BiSb<sub>3</sub>P<sub>4</sub>S<sub>4</sub> in P1, triclinic | MACE-MPA-0+D3(BJ) (machine-learned potential) | incompressibility 23 GPa
BiIn<sub>2</sub>YTe<sub>6</sub> in Cm, monoclinic, on the lattice of BiIn2SbTe6 | r2SCAN+D3(BJ) | calculated minimum vertical band gap 0.846 eV
C<sub>6</sub>H<sub>5</sub>IN<sub>2</sub> in P-1, triclinic | r2SCAN+D4 | formation energy from the elements -0.02 eV per atom
HgMgS2 in R3m | LAK | V/N 25.0 Å³ per atom